First-principles data

r2SCAN predicts that YNiTl(201) surface (Pmma, no. 51) (nonmagnetic calculation) has a surface formation energy of 1.1 J/m².

r2SCAN predicts that KNd2CuS4(130) surface (Cmcm, no. 63) (another cut of the same face) (remark: may be polar) has a surface formation energy of 0.7 J/m².

r2SCAN gives Mg3In28CrN32(11-20) surface (P3m1, no. 156) (nonmagnetic calculation) a surface formation energy of 1.6 J/m².

r2SCAN+rVV10 predicts that wurtzite BN(10-10) surface has a surface formation energy of 2.5 J/m².

r2SCAN gives Zr5PdGe2(312) surface (Cmcm, no. 63) a surface formation energy of 1.7 J/m².

r2SCAN gives Al2CO(011) surface (Pna2_1, no. 33) (remark: may be polar) a surface formation energy of 2.0 J/m².

r2SCAN predicts that ZnGaAl2SiN5(100) surface (P2_1, no. 4) has a surface formation energy of 2.2 J/m².

r2SCAN predicts that Sc2BiAs(001) surface (P4/nmm, no. 129) has a surface formation energy of 0.3 J/m².

r2SCAN gives Ni8Ru(301) surface (I4/mmm, no. 139) a surface formation energy of 2.2 J/m².

r2SCAN predicts that BiVO4(001) surface (P-4, no. 81) has a surface formation energy of 0.3 J/m².

r2SCAN predicts that the (113) surface of LuPt5Si (P4/mmm) has a surface formation energy of 1.9 J/m².

r2SCAN gives Ta7B2C6(010) surface (Immm, no. 71) a surface formation energy of 1.0 J/m².

r2SCAN predicts that Ni3Ga2Al2(001) surface (I4/mmm, no. 139) (nonmagnetic calculation) has a surface formation energy of 0.9 J/m².

r2SCAN+rVV10 predicts that CdAs2O6(10-12) surface (P-31m, no. 162) has a surface formation energy of 1.1 J/m².

r2SCAN+rVV10 predicts that Sb3Te2S2(100) surface (C2/m, no. 12) (remark: perhaps lowered by a distortion) has a surface formation energy of 0.2 J/m².

r2SCAN predicts that BaCa7Te8F48(110) surface (I4mm, no. 107) (remark: perhaps lowered by a distortion) has a surface formation energy of 0.2 J/m².